Task: estimate the r2SCAN result for CoPd5Te (P4/mmm).
Answer: magnitude of the Co spin magnetic moment with spin-orbit coupling 2.45 μB

Task: estimate the r2SCAN+rVV10 result for PaCl3 (Cmcm).
Answer: magnitude of the Pa spin magnetic moment with spin-orbit coupling 1.38 μB